Task: estimate the RPBE result for platinum dialuminide (Fm-3m) (C1 (fluorite) structure, balanced biaxial tensile strain in (111), out-of-plane lattice spacing relaxed) (remark: past the first instability in r2SCAN).
Answer: true stress averaged over the two in-plane directions at ε_biax = 8% 13.0 GPa, true stress averaged over the two in-plane directions at ε_biax = 10% 15.5 GPa, true stress averaged over the two in-plane directions at ε_biax = 12% 17.4 GPa, true stress averaged over the two in-plane directions at ε_biax = 14% 18.9 GPa, true stress averaged over the two in-plane directions at ε_biax = 16% 19.8 GPa and true stress averaged over the two in-plane directions at ε_biax = 18% 20.1 GPa

Q: What does PBE0-D3(BJ)//ωB97X-D3(BJ) give for Sn(CH3O)(CH3)3 + CH3OH → Sn(CH3O)2(CH3)2 + CH4 (gas-phase protonolysis)?
A: The ΔH of reaction at 298 K is -50.8 kJ/mol.